Calculations on MgHg2Cd2Se5 (space group #119) with r²SCAN+rVV10 yield a magnitude of e²qQ/h at the Hg site of 15.4 MHz, a maximum mercury nuclear quadrupole resonance (NQR) frequency of 7.71 MHz and a quadrupole asymmetry parameter for cadmium of 0.66.

Calculations on Ni2AuSn (space group Pmmn) with r²SCAN yield a magnitude of e²qQ/h at the Au site of 20.6 MHz and a maximum gold nuclear quadrupole resonance (NQR) frequency of 10.5 MHz.

Calculations on Ca2IrB10 (space group Pbam) with r²SCAN yield a magnitude of e²qQ/h at the Ir site of 561 MHz and a maximum iridium nuclear quadrupole resonance (NQR) frequency of 313 MHz.

Calculations on PtAgAu2 (space group #65) with r²SCAN yield a magnitude of e²qQ/h at the Au site of 150 MHz and a maximum gold nuclear quadrupole resonance (NQR) frequency of 83.1 MHz.